Task: estimate the r2SCAN+U+rVV10 result for V3O2F13 [C2].
Answer: compression modulus 10 GPa

Task: estimate the r2SCAN+U result for the lanthanum molybdenum oxide La7Mo7O30 [R-3].
Answer: compression modulus 115 GPa

Q: What does r2SCAN+U+rVV10 give for Mn2CdPb2Se3Br4 [C2/m]?
A: The compression modulus is 41 GPa.

Q: What does DFT-r2SCAN give for Ti2N2F [C2/c]?
A: The compression modulus is 177 GPa.

Q: What does DFT-r2SCAN give for Ra2Pd2Au [Cmce]?
A: The compression modulus is 50 GPa.

Task: estimate the r2SCAN+rVV10 result for Cd3SiAs3 [P2/c].
Answer: compression modulus 60 GPa

Q: What does DFT (LDA) give for the Sr-Al-Sn compound SrAlSn [P3m1]?
A: The compression modulus is 46 GPa.

Task: estimate the DFT-r2SCAN result for Ta3Be2GaC [Fd-3m].
Answer: compression modulus 203 GPa